Simulation summary

When Mg49Ge17Bi6Sb4 [F-43m] is calculated with HSE06 hybrid DFT, the average volume per atom is 24 Å^3/atom.
When monoclinic InGa2N3 [Cc] is calculated with r2SCAN+rVV10, the B_0 is 178 GPa.
When trigonal LaAl4Sb5 [P3m1] is calculated with r2SCAN meta-GGA, the formation energy is -0.5 eV/atom.
We ran r2SCAN meta-GGA on rhombohedral La2ScAlO6 [R-3] and found that its volumetric mass density is 6.14 g/cm3, its formation energy ΔE_cp relative to the most competing phases is 19 meV per atom and its cohesive energy of the solid is 6.96 eV/atom.
We ran r2SCAN+U on rhombohedral NiFe2PdO6 [R3] and found that its net magnetic moment μ is 0.8 μ_B/atom.
When the tetragonal Re4Al3(110) surface [I4/mmm] is calculated with r2SCAN meta-GGA, the γ_surf is 2.1 J/m2.
We ran r2SCAN+rVV10 on the (20-3) surface of Mg2Cd8Sb3As17 [C2] (remark: perhaps lowered by a distortion) and found that its γ_surf is 0.7 J/m2.
We ran r2SCAN meta-GGA on monoclinic Cs3KSnO4 [Cc] and found that its calculated bandgap is 3.1 eV.
When monoclinic MgP4 [P21/c] is calculated with an optimally tuned hybrid (PBE-based), the calculated E_g,dir − E_g,fund (OT hybrid functional) is 0.14 eV, the SR exact-exchange weight from optimal tuning is 20.9 % and the quadratic spread of the Wannier function used to tune the functional is 1.89 Å².
When ErHS [P-6m2] is calculated with r2SCAN meta-GGA, the formation energy is -1.8 eV/atom.
We ran r2SCAN, from the Fermi surface on orthorhombic CuTa4Te4 [Pbam] and found that its direction-averaged plasma frequency is 2.03 eV.
We ran r2SCAN+U on layered LiCrO2 (temperature: 300, grain: 20) and found that its Γ_4ph/Γ_total of heat-carrying phonons at 300 K (r2SCAN+U, BTE) is 16.5 % and its phonon mean free path at 50% cumulative lattice thermal conductivity at 300 K (BTE, r2SCAN+U) is 17.6 nm.
When tetragonal Nb2MoPb5Te2 [P4/mmm] is calculated with r2SCAN+rVV10, the formation energy is -0.1 eV/atom.
When orthorhombic Ti2Fe7Al2Si [Immm] is calculated with r2SCAN meta-GGA, the B_0 is 186 GPa.
When HgGa2Ge2Si4Se2 [P-3m1] is calculated with TASK, the calculated direct–fundamental bandgap difference (TASK) is 0.02 eV.
We ran TASK on tetragonal LiBSe2 [P-4m2] and found that its calculated direct–fundamental bandgap difference (TASK) is 0.02 eV.
When hexagonal Ca7Pb6La2Ge6Si3O34 [P-6] is calculated with r2SCAN meta-GGA, the net magnetic moment μ is 0.0 μ_B/atom.
We ran phonons alone in r2SCAN, at 300 K on hexagonal DyMgGa [P-62m] and found that its electron mean free path λ (300 K) is 22.4 nm.
When monoclinic NaAgIn2Se4 [P2/c] is calculated with r2SCAN+rVV10, the rigidity modulus is 28 GPa and the E is 72 GPa.
We ran r2SCAN meta-GGA on the monoclinic LiBO2(11-1) surface [C2/m] and found that its γ_surf is 0.2 J/m2.
We ran r2SCAN+rVV10 on tetragonal SiS2 and found that its volumetric mass density is 2.35 g/cm3, its formation energy ΔE_cp relative to the most competing phases is 7 meV per atom and its cohesive energy of the solid is 4.40 eV/atom. Experiment gives SiS2 (Ibam) a cohesive energy of 4.21 eV per atom (heats of formation). Experiment gives SiS2 (orthorhombic, Ibam) a density of 2.02 g/cm³.
When tetragonal LuHfOsB2 [P4/mbm] is calculated with r2SCAN meta-GGA, the formation energy is -0.7 eV/atom.
We ran DFT (PBEsol) on rhombohedral CaTi3N4 [R-3m] and found that its net magnetic moment μ is 0.0 μ_B/atom.
We ran r2SCAN meta-GGA on monoclinic ordered Ge0.5Si0.5 [P21] and found that its κ_L along the highest-κ direction at 300 K (r2SCAN, BTE) is 34.90 W/mK and its r2SCAN isotope effect P = (κ_pure − κ_nat)/κ_nat on the lattice thermal conductivity at 300 K is 8.2 %.